Calculated properties

- aqueous conversion of [Sn(C6H4O7)(H2O)]²⁻ (distorted seesaw, singlet, ligand bound by 1 alcohol O and 2 carboxyl O) to [Sn(C6H5O7)(OH)]²⁻ (seesaw, singlet, ligand bound by 1 alcohol OH and 2 carboxyl O, protonated at coordinated alcohol O), balanced by liquid water; ligand, in any protonation state: citrate: PBE0-D3(BJ)/SMD//B3LYP-D4 with no outer waters (remark: not checked against measurements) standard-state Gibbs free energy change (25 °C) 20.7 kJ/mol
- aqueous conversion of [Ce(H3SiO4)(OH)(H2O)6]²⁺ (square antiprismatic, singlet, ligand bound by 1 O, protonated at O ×3) to [Ce(H3SiO4)(OH)(H2O)4]²⁺ (octahedral, singlet, ligand bound by 1 O, protonated at O ×3), balanced by liquid water; ligand, in any protonation state: silicate: PBE0-D3(BJ)/SMD//B3LYP-D4 with no outer waters (remark: not checked against measurements) standard-state Gibbs free energy change (25 °C) 0.4 kJ/mol
- aqueous conversion of [Cd(C2H8N2)2(H2O)2]²⁺ (distorted octahedral, singlet, ligand bound by 4 amine N) to [Cd(C2H8N2)2]²⁺ (tetrahedral, singlet, ligand bound by 4 amine N), balanced by liquid water; ligand, in any protonation state: ethylenediamine: LC-ωPBE-D3(BJ)/SMD//B3LYP-D4 with no outer waters (remark: not checked against measurements) standard-state Gibbs free energy change (25 °C) -6.1 kJ/mol
- aqueous conversion of [Hg(C2H8N2)(OH)(H2O)]⁺ (distorted seesaw, singlet, ligand bound by 2 amine N) to [Hg(C2H8N2)(OH)]⁺ (T-shaped, singlet, ligand bound by 2 amine N), balanced by liquid water; ligand, in any protonation state: ethylenediamine: LC-ωPBE-D3(BJ)/SMD//B3LYP-D4 with no outer waters (remark: not checked against measurements) standard-state Gibbs free energy change (25 °C) -7.6 kJ/mol
- aqueous conversion of [Ce(C2H4NO2)(H2O)6]²⁺ (dodecahedral, doublet, ligand bound by 1 O on N and 1 carbonyl O, protonated at amide N) to [Ce(C2H4NO2)(H2O)7]²⁺ (capped square antiprismatic, doublet, ligand bound by 1 O on N and 1 carbonyl O, protonated at amide N), balanced by liquid water; ligand, in any protonation state: acetohydroxamate: LC-ωPBE-D3(BJ)/SMD//B3LYP-D4 with no outer waters (remark: not checked against measurements) standard-state Gibbs free energy change (25 °C) 2.6 kJ/mol
- aqueous conversion of [Sn(SO4)2(H2O)2]²⁻ (seesaw, singlet, ligand bound by 2 sulfuryl O) to [Sn(SO4)2(H2O)3]²⁻ (square pyramidal, singlet, ligand bound by 2 sulfuryl O), balanced by liquid water; ligand, in any protonation state: sulfate: ωB97M-V/SMD//B3LYP-D4 with 12 explicit outer waters and a learned potential's vibrations (remark: not checked against measurements; unsure by about 10 kJ/mol) standard-state Gibbs free energy change (25 °C) 6.0 kJ/mol
- aqueous conversion of [Cd(C6H4O2)2(H2O)2]²⁻ (distorted trigonal bipyramidal, singlet, ligand bound by 3 phenolic O) to [Cd(C6H4O2)2]²⁻ (tetrahedral, singlet, ligand bound by 4 phenolic O), balanced by liquid water; ligand, in any protonation state: catecholate: r2SCAN-D4/SMD//B3LYP-D4 with no outer waters (remark: not checked against measurements) standard-state Gibbs free energy change (25 °C) -17.5 kJ/mol
- aqueous conversion of [Ba(C2O4)(H2O)8] (tricapped trigonal prismatic, singlet, ligand bound by 1 carboxyl O) to [Ba(C2O4)(H2O)5] (pentagonal bipyramidal, singlet, ligand bound by 2 carboxyl O), balanced by liquid water; ligand, in any protonation state: oxalate: ωB97M-V/SMD//B3LYP-D4 with no outer waters (remark: not checked against measurements) standard-state Gibbs free energy change (25 °C) -15.1 kJ/mol
- the aqueous conversion of [Co(C7H6N2)(OH)(H2O)3]⁺ (trigonal bipyramidal, quartet, ligand bound by 1 ring N, protonated at ring N) to [Co(C7H5N2)(H2O)5]⁺ (octahedral, quartet, ligand bound by 1 ring N), balanced by liquid water; ligand, in any protonation state: benzimidazole: r2SCAN-D4/SMD//B3LYP-D4 with no outer waters (remark: not checked against measurements) standard-state Gibbs free energy change (25 °C) 9.4 kJ/mol
- aqueous conversion of [Zn(C6H18N4)(H2O)2]²⁺ (distorted octahedral, singlet, ligand bound by 4 amine N) to [Zn(C6H18N4)]²⁺ (tetrahedral, singlet, ligand bound by 4 amine N), balanced by liquid water; ligand, in any protonation state: triethylenetetramine: ωB97M-V/SMD//B3LYP-D4 with no outer waters (remark: not checked against measurements) standard-state Gibbs free energy change (25 °C) 1.6 kJ/mol
- aqueous conversion of [Zn(CH2N5)(OH)(H2O)3] (distorted trigonal bipyramidal, singlet, ligand bound by 1 ring N) to [Zn(CH2N5)(OH)(H2O)2] (tetrahedral, singlet, ligand bound by 1 ring N), balanced by liquid water; ligand, in any protonation state: 5-aminotetrazolate: PBE0-D3(BJ)/SMD//B3LYP-D4 with no outer waters (remark: not checked against measurements) standard-state Gibbs free energy change (25 °C) -6.2 kJ/mol
- aqueous conversion of [Ru(C2O4)3]³⁻ (octahedral, doublet, ligand bound by 6 carboxyl O) to [Ru(C2O4)3(H2O)]³⁻ (octahedral, doublet, ligand bound by 5 carboxyl O), balanced by liquid water; ligand, in any protonation state: oxalate: ωB97M-V/SMD//B3LYP-D4 with no outer waters (remark: not checked against measurements) standard-state Gibbs free energy change (25 °C) 33.1 kJ/mol
- aqueous conversion of [Sc(C3H2O4)2(H2O)2]⁻ (octahedral, singlet, ligand bound by 4 carboxyl O) to [Sc(C3H2O4)2(H2O)3]⁻ (pentagonal bipyramidal, singlet, ligand bound by 4 carboxyl O), balanced by liquid water; ligand, in any protonation state: malonate: LC-ωPBE-D3(BJ)/SMD//B3LYP-D4 with no outer waters (remark: not checked against measurements) standard-state Gibbs free energy change (25 °C) 35.3 kJ/mol
- aqueous conversion of [Ti(H2PO4)(H2O)5]²⁺ (octahedral, doublet, ligand bound by 1 phosphoryl O, protonated at phosphoryl O ×2) to [Ti(H2PO4)(H2O)6]²⁺ (pentagonal bipyramidal, doublet, ligand bound by 1 phosphoryl O, protonated at phosphoryl O ×2), balanced by liquid water; ligand, in any protonation state: phosphate: PBE0-D3(BJ)/SMD//B3LYP-D4 with no outer waters (remark: not checked against measurements) standard-state Gibbs free energy change (25 °C) 23.8 kJ/mol
- aqueous conversion of [MoO(C2H4NO2)(OH)2(H2O)] (distorted octahedral, doublet, ligand bound by 1 amine N and 1 carboxyl O) to [MoO(C2H4NO2)(OH)2] (square pyramidal, doublet, ligand bound by 1 amine N and 1 carboxyl O), balanced by liquid water; ligand, in any protonation state: glycinate: LC-ωPBE-D3(BJ)/SMD//B3LYP-D4 with no outer waters (remark: not checked against measurements) standard-state Gibbs free energy change (25 °C) -15.9 kJ/mol